DFT results

Calculations on GeSi6C7 [R3m] with SevenNet-0 (machine-learned potential) yield a B0 of 201 GPa.
Calculations on Ba3SrTa2O9 [P-3m1] (-1.6% biaxial strain in the (11-20) plane) with DFT (PBEsol) yield a calculated E_gap of 3.41 eV.
With rigid-ion Morse (force field), we obtain for Ti3SrBa2O9 [Pmm2] (+2% strain along [010], no Poisson relaxation) (remark: doubtful; without LO-TO splitting) a maximum zone-center phonon frequency (no LO-TO splitting) of 689 1/cm.
With SevenNet-0+D3(BJ) (machine-learned potential), we obtain for Hf2Li6O7 [C2/c] (uniaxial strain ε = -1.2% along [100]) an energy difference ΔE with respect to the unstrained lattice of 0.843 meV per atom and an applied uniaxial stress (σ > 0 for tension) of -2.216 GPa.
With GW (G0W0@PBE), we obtain for SiC [Amm2] ((001)-plane biaxial strain: +3%) a calculated lowest direct bandgap of 0.918 eV. Experimentally, unstrained SiC (3C, F-43m) has a smallest direct gap of 6.0 eV (298 K).
With PET-OMat-S (machine-learned potential), we obtain for Ni2InYO6 [R3] a Hill-averaged shear modulus GH of 52.91 GPa, an E_VRH of 136.5 GPa, a single-crystal elastic constant C11 of 224.8 GPa, a single-crystal elastic constant C12 of 110.8 GPa, a single-crystal elastic constant C13 of 71.39 GPa and a single-crystal elastic constant C33 of 109.3 GPa.
Calculations on ordered SnCd0.5Zn0.5O2 [P4/mmm] with DFT (PBEsol) yield a single-crystal elastic constant C33 of 192.7 GPa, a single-crystal elastic constant C44 of 34.20 GPa, a Poisson's ratio νH in the Hill approximation of 0.370, a longitudinal wave velocity of the polycrystalline aggregate of 4.912 km s⁻¹, a transverse elastic wave velocity in the polycrystal of 2.231 km s⁻¹ and a θD^el of 311.8 K.
With MACE-MPA-0 (machine-learned potential), we obtain for TiC [P63/mmc] a Hill-averaged shear modulus GH of 95.22 GPa, an E_VRH of 242.3 GPa, a single-crystal elastic constant C11 of 260.1 GPa, a single-crystal elastic constant C12 of 173.8 GPa, a single-crystal elastic constant C13 of 63.69 GPa and a single-crystal elastic constant C33 of 484.0 GPa. In experiments on TiC (Fm-3m), the shear modulus is 186 GPa (single crystal, 298 K, carbon-deficient, C/Ti 0.91). In experiments on TiC (NaCl type, Fm-3m), the Young's modulus is 451 GPa (298 K).